r2SCAN gives Br1 Cu1 I1 Na1 (space group P3m1, trigonal) (remark: doubtful) a directionally averaged hole effective mass (harmonic mean) of 0.711 mₑ.

HSE06 predicts that cubic LAO (remark: doubtful) has a directionally averaged hole effective mass (harmonic mean) of 0.839 mₑ.

LDA gives Ag1 Br2 K1 (space group P4/mmm, tetragonal) (1/1 superlattice) a directionally averaged hole effective mass (harmonic mean) of 0.623 mₑ.

r²SCAN+D3(BJ)-ATM gives Ce1 O4 Sn1 (space group P4/mmm, tetragonal) (1/1 superlattice) (remark: doubtful) a directionally averaged hole effective mass (harmonic mean) of 1.385 mₑ.

r2SCAN predicts that Ca3 S4 Se1 Sr3 Te1 (space group P1, triclinic) (1/1 superlattice) has a directionally averaged hole effective mass (harmonic mean) of 0.536 mₑ.

HSE06 gives lanthanum lutetium oxide (LaLuO3) (space group P2/c, monoclinic) (2/2 superlattice) a directionally averaged hole effective mass (harmonic mean) of 1.168 mₑ.

LDA gives monoclinic Cu2SiS3 (space group Cc) a directionally averaged hole effective mass (harmonic mean) of 0.549 mₑ.

r2SCAN gives As1 Ga2 P1 (space group Pca21, orthorhombic) (2/2 superlattice) a directionally averaged hole effective mass (harmonic mean) of 0.220 mₑ.

BLYP predicts that Ag1 Al2 Cu1 O4 (space group R-3m, rhombohedral) (2/2 superlattice) (remark: doubtful) has a directionally averaged hole effective mass (harmonic mean) of 4.677 mₑ.

r2SCAN gives Zn2SeS (space group P-4m2) (2 + 2 superlattice) a directionally averaged hole effective mass (harmonic mean) of 0.363 mₑ.

PBEsol gives As1 S2 Te1 (space group P1, triclinic) (remark: doubtful) a directionally averaged hole effective mass (harmonic mean) of 0.515 mₑ.

HSE06 gives Ag1 Al2 Au1 S4 (space group P3m1, trigonal) (2/2 superlattice) (remark: doubtful) a directionally averaged hole effective mass (harmonic mean) of 0.907 mₑ.